LuHgSn [F-43m] was studied in PET-OMAD-S (machine-learned potential), where its formation energy from the elements equals -0.38 eV/atom. gray antimony (Sb) (uniaxial strain ε = +1% along [1$\bar{1}$00]) was studied in DFT (PBEsol), where its mean lateral strain ε$_{lat}$ equals -0.381 %. scheelite-type HfGeO$_{4}$ was studied in DFT (PBEsol), where its mass density equals 8.550 g cm⁻³, its avg. NN distance r$_{NN}$ equals 1.836 Å, its lattice parameter a equals 4.843 Å and its average of the 8 shortest interatomic distances from the Hf site equals 2.176 Å. Measurements on it find a = 4.849 Å (scheelite, X-ray diffraction). LuLi [Pm$\bar{3}$m] was studied in DFT (PBEsol), where its elastic Debye temperature θ$_{D}$ equals 215.8 K. Within DFT (r2SCAN), CdMg$_{2}$N$_{2}$ [P$\bar{3}$m1] is found to have a hole effective mass (harmonic mean over directions) of 1.307 m₀. Within DFT (r2SCAN), rock-salt LaS [Fm-3m] (-0.8% biaxial strain in the (001) plane) is found to have a room-temperature resistivity of 17.2 uOhm cm. Experiment gives unstrained LaS (NaCl type, Fm-3m) a resistivity of 30 μΩ cm. YAu$_{2}$ [I4/mmm] (keeping the ScAu$_{2}$ lattice) was studied in DFT (PBEsol) (remark: without LO-TO splitting), where its maximum zone-center phonon frequency (no LO-TO splitting) equals 218 cm-1. Within DFT (PBEsol), rock-salt NaBr [Fm$\bar{3}$m] is found to have a Hill shear modulus of 12.19 GPa, a Young's modulus (Voigt–Reuss–Hill average) of 30.79 GPa, a c$_{11}$ of 45.89 GPa, a c$_{12}$ of 9.48 GPa and a c$_{44}$ of 9.28 GPa. Experiment gives NaBr (Fm-3m) a shear modulus of 11.6 GPa, a Young's modulus of 28 GPa (cubic, 293 K, polycrystal average from single-crystal data), a C11 of 38.7 GPa (rock-salt, single crystal, 293 K), a C12 of 10.01 GPa (cubic, single crystal, 300 K) and a C44 of 10.15 GPa (single crystal, 298 K). ZnCdSe2 [P-4m2] was studied in DFT (PBEsol), where its Hill shear modulus equals 20.49 GPa, its Young's modulus (Voigt–Reuss–Hill average) equals 54.99 GPa, its frequency of the highest optical mode at Γ in the computed cell equals 201.1 cm-1, its excess enthalpy over a mechanical mixture of F$\bar{4}$3m ZnSe and F$\bar{4}$3m CdSe equals 13.14 meV/atom, its isotropic Poisson ratio (VRH) equals 0.342 and its polycrystalline P-wave velocity equals 3.928 km/s. Within DFT (PBEsol), hexagonal VB$_{2}$ (shear strain of +6.75% between the [0001] and [11$\bar{2}$0] directions) is found to have a dimensionless electron–phonon coupling λ$_{el}$-ph of 0.331 and an electron MFP at 300 K of 9.027 nm. HfTaNbC$_{3}$ [I4mm] was studied in DFT (PBE), where its volume per atom equals 11.6 Å³/atom. rock-salt CaTe [Fm-3m] (+1% biaxial strain in the (001) plane) was studied in PBE+D3(BJ), where its strain energy E$_{s}$ equals 1.971 meV/atom and its direction-averaged in-plane stress σ$_{ip}$ (positive for tension) equals 1.023 GPa.